DFT results

amorphous InGaZnO4 (cooled at 270 K/ps), O atom (bonded to 1 In, 1 Ga and 2 Zn at 1.90 to 2.19 Å), defect-free, quenched sample 1 | LAK on r2SCAN geometries (remark: such values missed their lab check; a learned potential made the glass) | ¹⁷O quadrupole coupling constant (C_Q): 2.47 MHz
amorphous 2:2:1 indium-gallium-zinc oxide, O atom (bonded to 1 In and 2 Ga; 3.62 Å from the defect) at interstitial H (charge +1; as a hydroxyl; nearest metals Ga at 2.3 Å, Zn at 2.5 Å, Zn at 2.9 Å, In at 3.0 Å and In at 3.1 Å) | HSE06 on r2SCAN geometries (remark: such values missed their lab check; a learned potential made the glass; the sign means little, as η is near 1) | ¹⁷O quadrupole coupling constant (C_Q): 4.24 MHz
amorphous 2:1:1 indium-gallium-zinc oxide, O atom (bonded to 2 In and 1 Ga at 1.93 to 2.17 Å), no defects, quench #1 | r2SCAN with semicore states (remark: such values missed their lab check; a learned potential made the glass) | ¹⁷O quadrupole coupling constant (C_Q): 2.86 MHz